- SrPdGa2 (space group R-3m): PET-MAD-S 1.6 (machine-learned potential) bulk modulus K 61 GPa
- Bi2SSeI2 (space group Pm), two-dimensional crystal, 3L: LDA harmonic mean of the directional hole effective masses 1.035 m_e
- La6Ru2Zn (space group C2/m): MACE-MPA-0 (machine-learned potential) bulk modulus K 34 GPa
- Y2Rh2Zn (space group Immm), (0 1 0) face, film 11.6 angstroms in thickness: OFR2 (remark: doubtful: it includes the strain energy of another functional's geometry) surface energy σ 1.54 J/m2
- Mn3Fe3Pt2Ni2 (space group P4mm), substitutional Al impurity at the Fe site (Al_Fe) (next to 8 Fe and 4 Mn), with 16.7% aluminum: AM05 density of states within about 0.4 eV of the Fermi energy 0.944 states/eV per atom, degree of spin polarisation around EF -9.23 %, net spin magnetic moment per cell 35.22 μ_B, maximum local spin moment 3.405 μ_B
- Rb4Au2O (space group C2/m), neutral Rb vacancy (V_Rb) (16-fold site), 35-atom supercell: r²SCAN net spin magnetic moment per cell 1 μ_B, maximum local spin moment 0.098 μ_B
- HCdOF, (010)-cut slab, ~11 Å thick, indexed on the ordered crystal's axes, outermost F replaced by Cl: HSE06 theoretical Eg^dir 3.458 eV
- Cs2MnBr6 (space group Fm-3m), (1 1 1) face, film 12.2 angstroms in thickness: GGA-PBEsol electron affinity χ 5.07 eV
- Pb2Sn2SeTe3 (space group R-3m), neutral Se vacancy (V_Se), 32-atom supercell: HSE06 theoretical electronic gap between occupied and empty levels 0.044 eV
- ZrNbCu2Si4 (space group P4mm), neutral Si on the Cu site (Si_Cu), 32-site supercell, all Δμ = 0 relative to the elemental phases: HSE06 (remark: doubtful: it includes the strain energy of another functional's geometry) formation energy 1.11 eV
- W3P2N (space group R32): PET-MAD-S 1.6 (machine-learned potential) Voigt–Reuss–Hill shear modulus 125.6 GPa, Hill Young's modulus EH 325.5 GPa, maximum zone-centre phonon frequency ω_max of the modelled cell 434.3 cm^-1, enthalpy of mixing ΔH_mix from the P-6m2 end members WN and WP 216.5 meV per atom, VRH Poisson's ratio 0.296, longitudinal wave velocity of the polycrystalline aggregate 5.702 km/s
- Cs2K2ZnSb2 (space group R-3m): vdW-DF-C09 theoretical largest gap near EF 0.942 eV, theoretical electronic gap between occupied and empty levels 0.942 eV
- HMnCl3 (space group P-1): r2SCAN+rVV10 (remark: not the ground state; doubtful) harmonic mean of the directional hole effective masses 1.477 m_e
- SbIn3S6 (space group P2_1/m): HSE06 (remark: doubtful: the step to a band edge, which was taken from another method's bands, may not hold here) theoretical E_gap 2.24 eV
- Cr3Mn3Te8 (space group R-3m), substitutional S impurity at the Te site (S_Te) (next to 3 Cr and 1 Mn), 1/16 substitution: r²SCAN density of states within about 0.4 eV of the Fermi energy 0.230 states/eV per atom, degree of spin polarisation around EF 99.57 %, net spin magnetic moment per cell 46 μ_B, maximum local spin moment 4.414 μ_B
- Bi5SbSe3Te6 (space group Cm): PET-OMAD-S+D3(BJ) (machine-learned potential) Voigt–Reuss–Hill shear modulus 19.71 GPa, Hill Young's modulus EH 51.40 GPa, VRH Poisson's ratio 0.304
- K3Na2I5 (space group Immm), (0 1 0) face, film 13.7 angstroms in thickness: r2SCAN+D3(BJ)-ATM ionization energy 5.96 eV
- NiAu5 (space group C2/m), (100) surface, 17.5 Å film: r²SCAN theoretical E_gap 0.00 eV
- AgGaTe2 (space group I-42d): WC theoretical largest gap near EF 0.229 eV, theoretical electronic gap between occupied and empty levels 0.229 eV [expt.: band gap 1.32 eV (chalcopyrite, 300 K)]
- ZrNbCAs (space group P-3m1), neutral As on the C site (As_C) (next to 6 Zr), 32-atom supercell: r2SCAN+D3(BJ)-ATM density of states within about 0.4 eV of the Fermi energy 0.246 states/eV per atom
- ferroelectric LiTaO3, substitutional Co impurity at the Ta site (Co_Ta), 1/8 substitution: r2SCAN+rVV10 theoretical largest gap near EF 1.206 eV, theoretical electronic gap between occupied and empty levels 0.000 eV [expt.: undoped LiTaO3 (R3c): band gap 4.8 eV]
- hexagonal V5Si3: r2SCAN+rVV10 density of states within about 0.4 eV of the Fermi energy 0.700 states/eV per atom, degree of spin polarisation around EF 7.98 %, maximum local spin moment 0.746 μ_B
- CoAg3Cu2 (space group P3m1), (11-20) face, film 4.1 angstroms in thickness: GGA-PBEsol degree of spin polarisation around EF -35.72 %, maximum local spin moment 1.883 μ_B
- MnCo5Zn2 (space group I4/mmm), (1 0 0) face, film 4.0 angstroms in thickness: HSE06 WF 4.25 eV
- Ba2Zn4Ga3Ge (space group C222), Hg substituting for Ga (5-fold site), 1 in 9: HSE06 density of states within about 0.4 eV of the Fermi energy 0.383 states/eV per atom
- Pd3Ni, (0001)-cut slab, roughly 9 angstroms thick: r²SCAN density of states within about 0.2 eV of the Fermi energy 1.156 states/eV per atom, degree of spin polarisation around EF -57.54 %, maximum local spin moment 1.179 μ_B
- α-Sr2VO4 (space group I4/mmm): r2SCAN+rVV10 (remark: doubtful: it includes the strain energy of another functional's geometry) formation enthalpy -3.12 eV atom⁻¹
- Hf6InAl (space group P4/mmm), neutral Hf vacancy (V_Hf) (next to 8 Hf and 4 In), 32-atom supercell: r²SCAN average nearest-neighbor outward relaxation at the defect site -0.026 Å, maximum change in position of a host atom 0.040 Å
- CaCu3Si2Ge2O12 (space group C2/m): GGA-PBEsol (remark: doubtful) effective mass of electrons 6.39 m_e
- RhAuIn4 (space group P4/mmm), (101) surface, 7.4 Å film: HSE06 WF 4.04 eV
- thortveitite-type Sc2Ge2O7, substitutional W impurity at the Sc site (W_Sc), 1/8 substitution: GGA-PBEsol net spin magnetic moment per cell 3 μ_B
- Ag9Cu3Sn4 (space group Pm), substitutional Pb impurity at the Sn site (Pb_Sn) (site 4 of 4), 1/8 substitution: GGA-PBEsol substitutional energy 0.51 eV